TaSe2 in P63/mmc, sheet, 3 layers; PBE+D3(BJ); N(E) within ~0.2 eV of E_F: 0.803 states/eV per atom
YNiAl in P-62m; PBE; N(E) within ~0.2 eV of E_F: 0.768 states/eV per atom